First-principles data

At the r2SCAN meta-GGA level, CoRu2PtNi3 [Imm2] shows a density of states within about 0.4 eV of the Fermi level of 1.195 states/eV per atom, a spin polarisation near the Fermi level of -15.72 %, a largest spin moment on one atom of 1.999 μB and an energy of mixing from CoPt3Ni3 and CoRu3Ni3 in the Imm2 structure of 42.34 meV/atom.

According to r2SCAN meta-GGA, the (100) facet of AlNi4Zn [C2/m] (11.5-Å-thick slab) has a density of states within about 0.2 eV of the Fermi level of 0.873 states/eV per atom.

At the TM level, Al4BN4P [Cm] shows a density of states within about 0.4 eV of the Fermi level of 0.089 states/eV per atom.

At the HISS level, a (10-10) film of TaW6 (about 10 Å thick ({541} on the underlying cubic axes), with Nb for the outermost W) shows a work function of 4.32 eV.

At the r2SCAN meta-GGA level, a neutral N-site vacancy (site 4 of 6) in Al3MoN6W2 [P3m1] (48 atoms per supercell) shows a density of states within about 0.4 eV of the Fermi level of 0.264 states/eV per atom, a spin polarisation near the Fermi level of -7.01 % and a largest spin moment on one atom of 0.617 μB.

At the DFT-LDA level, a neutral Sb-site vacancy (site 3 of 8) in AlIn7Sb8 [P1] (32 atoms per supercell) shows a computed gap between filled and empty levels of 0.000 eV.

At the PET-OMat-S (machine-learned potential) level, AlInPSb [P3m1] shows a formation energy of -0.15 eV/atom.

At the HISS level, Pd substituting for Ir (13-fold site) in BIr6Ti2 [P4/mmm] (substitution level 1/24) shows a density of states within about 0.4 eV of the Fermi level of 0.260 states/eV per atom.